Formula & Space group & Theory & Surface formation energy [J/m2] \\
\hline
MgO$_8$Pb$_2$Sn$_2$Zn$_7$(001) surface & P1 & r²SCAN+rVV10 & 0.43 \\